## Ti2InN MAX phase, Zn substitutional on In (ZnIn), 1 in 8
WC results
remark: doubtful: it includes the strain energy of another functional's geometry
substitutional energy: 0.06 eV

## InSb-I, Cd substitutional on In (CdIn), 1 in 16
PBE+D3(BJ) results
remark: doubtful: it includes the strain energy of another functional's geometry
substitutional energy: 0.60 eV